Computed values

According to r2SCAN+rVV10, RbK3Ag2Sb2 (space group Pm) has an electron effective mass m* of 0.41 m0. At the r2SCAN+rVV10 level, C23H14O (space group P-1) shows an avg. Bader charge (C) of 0.02 e, an avg. Bader charge (H) of 0.06 e and an avg. Bader charge (O) of -1.18 e. According to r2SCAN, MgPtZn2 (space group I4/mmm) has an absolute value of eQV_zz/h at the zinc nucleus of 10.7 MHz and a highest Zn NQR frequency of 3.22 MHz. At the r2SCAN level, NaMnVSe3 (space group P21/m) shows a b-axis hole mass m_h,b of 0.30 m0 and a hole effective mass along [101] of 37 m0. According to r2SCAN, Na2PO3F (space group P212121) has a theoretical smallest direct band-gap energy E_g,dir of 5.45 eV. According to HSE06, Ca3Ga2As4 (space group C2/c) has a theoretical smallest direct band-gap energy E_g,dir of 1.36 eV and a theoretical band-gap energy (incl. SOC) of 1.20 eV. According to r2SCAN, Ba3YRh2O9 (space group P-3m1) has a D(E_F) of 0.32 per eV per atom. According to r2SCAN + spin-orbit coupling, PoO(SeO3) (space group Ima2) has a valence-band spin splitting Δ_v of 43 meV and a spin splitting Δ_CB of 330 meV.